Q: What does BEEF-vdW give for intermetallic Ta₃Nb₄ (I4/mmm) (remark: doubtful: it includes the strain energy of another functional's geometry)?
A: The ΔE_f is 0.0 eV/atom.

Q: What does HSE06 give for MgZn₅STe₂Se₃ (Pm)?
A: The ΔE_f is -0.9 eV/atom.

Task: estimate the rVV10 result for a freestanding sheet of Y₂GeCl₂ (R3̄m) (1 layer thick).
Answer: ΔE_f -1.7 eV/atom

Experimentally, CsBF4 (Pnma) has a formation enthalpy of -1887.8 kJ/mol (298 K).
Q: What does PBEsol give for CsBF₄ (Pnma)?
A: The ΔE_f is -3.1 eV/atom.